Hg₈S₆TeSe in Pm, in the Cd₈S₆TeSe lattice by DFT-r2SCAN => mean distance to the nearest neighbour 2.562 Å, mean distance from the Hg site to its 4 nearest neighbours 2.603 Å